First-principles data

BaTiP₂O₈ (C2/c), temperature: 300; Boltzmann equation in PET-MAD, on a structure that the potential relaxed and DFT didn't; share of the heat-carrying phonons' scattering that is by four-phonon collisions at 300 K by the Boltzmann equation in a learned potential: 14.2 %; free path beyond which half of the heat is carried at 300 K by the Boltzmann equation in a learned potential: 1.9 nm; lattice thermal conductivity along a at 300 K by the Boltzmann equation in a learned potential: 0.87 W/(m K); lattice thermal conductivity along b at 300 K by the Boltzmann equation in a learned potential: 2.44 W/(m K); lattice thermal conductivity along c at 300 K by the Boltzmann equation in a learned potential: 1.27 W/(m K)
Cd₂MgTe₃ (Cc), temperature: 300; Boltzmann equation in PET-MAD, on a structure that the potential relaxed and DFT didn't; share of the heat-carrying phonons' scattering that is by four-phonon collisions at 300 K by the Boltzmann equation in a learned potential: 23.7 %; free path beyond which half of the heat is carried at 300 K by the Boltzmann equation in a learned potential: 165.2 nm; lattice thermal conductivity along a at 300 K by the Boltzmann equation in a learned potential: 3.87 W/(m K); lattice thermal conductivity along b at 300 K by the Boltzmann equation in a learned potential: 3.30 W/(m K); lattice thermal conductivity along c at 300 K by the Boltzmann equation in a learned potential: 4.40 W/(m K)